Computed values

famatinite Cu3SbS4 (I-42m), Sn substituting for Cu (site 2 of 2), 1 in 12; DFT (PBEsol); substitution energy 0.94 eV
CuAlTe2 (I-42d), Ga substituting for Cu, 1 in 10; PBEsol+D3 (remark: doubtful: it includes the strain energy of another functional's geometry); substitution energy 0.99 eV
TaVW4Mo2 (P-4m2), Zr substituting for Ta, 1 in 4; HSE06 hybrid DFT; substitution energy 0.95 eV
As<sub>8</sub>Se<sub>3</sub> (R-3m, No. 166), Cl<sub>Se</sub> center (6-fold site), 1 in 12; PET-MAD-S 1.6 (machine-learned potential) (remark: doubtful: it includes the strain energy of another functional's geometry); substitution energy -0.01 eV
In3Ga3As2Sb4 (Pmm2), Ge substituting for Ga (site 1 of 3), 1 in 6; BEEF-vdW (remark: doubtful: it includes the strain energy of another functional's geometry); substitution energy 0.73 eV
CuBi, In substituting for Bi (11-fold site) in a sheet, 1 in 16; vdW-DF3-opt1 (remark: doubtful: it includes the strain energy of another functional's geometry); substitution energy 0.12 eV
Mg<sub>2</sub>InBi (P4/mmm, No. 123), Sb<sub>Bi</sub> center, 1 in 8; PET-MAD-S 1.6 (machine-learned potential); substitution energy -0.18 eV
Rb<sub>3</sub>KAg<sub>2</sub>Sb<sub>2</sub> (Pm, No. 6), Sr<sub>K</sub> center, 1 in 4; HSE06 hybrid DFT (remark: doubtful); substitution energy 0.40 eV